Simulation summary

| Formula | Case | Theory | Remark | Result |
|---|---|---|---|---|
| (111)-oriented TiN with O on every N site of the next growth layer and H attached to one of every three such O atoms | Si atom (in SiH3; bonded to 3 H, and to O of the surface) of the adsorbed product of the step O-H* + SiH3(NiPr2) → O-SiH3* + HNiPr2, adsorption density 1.08 nm⁻² | RPBE ΔSCF on r²SCAN+rVV10 geometries | its lab check passed, but had no case like this; an idealized termination; the product may have lower forms | Si 2p3/2 BE (vs. E_F, one-point calibration to experiment) 101.61 eV |
| β-Si3N4(0001) slab with 6.0 F and 6.0 NH per nm² on its surface | surface Si atom (bonded to 3 N, and to C of the adsorbate; 1.2 Å below the adsorbate-free surface's top heavy atom) beside reacted AlEt3 (split into C4H10AlF (with F from the slab, on F) and C2H5 (on Si)), adsorption density 0.67 nm⁻² | HSE06 ΔSCF on r²SCAN+rVV10 geometries | its lab check passed, but had no case like this; other products may be lower | BE(Si 2p3/2) relative to E_vac of the surface prior to adsorption (single-line experimental calibration) 106.46 eV; Si 2p3/2 binding energy shift relative to the substrate peak -0.39 eV |